Simulation summary

CdGe2I6 (R-3) by r²SCAN+rVV10 -> energy of formation -0.44 eV per atom
L12 TaIr3 (Pm-3m) by r²SCAN -> energy of formation -0.75 eV per atom
MgHgSi2As4 (I-4) by r²SCAN+rVV10 -> energy of formation -0.23 eV per atom
Bi2MgO4 (P42/mbc) by r²SCAN -> energy of formation -1.76 eV per atom
Cu6Zn3As4S12 (R3) by r²SCAN+rVV10 -> energy of formation -0.43 eV per atom
Ni(BrO3)2 (Pa-3) by r²SCAN+U -> energy of formation -0.18 eV per atom
Sc2SnS5 (Imm2) by r²SCAN -> energy of formation -1.51 eV per atom
AgHg2InS4 (I-42m) by r²SCAN+rVV10 -> energy of formation -0.38 eV per atom